The (11-20) surface of BaCa2Br6 (space group P-31m) (14.7 Å film) was studied in HSEsol, where its computed minimum vertical band gap equals 5.444 eV.
In the lab, BaCuSF (P4/nmm) shows a band gap of 3.2 eV (298 K, bulk sample, undoped). Within MS0, BaCuSF (space group P4/nmm) is found to have a computed minimum vertical band gap of 1.910 eV.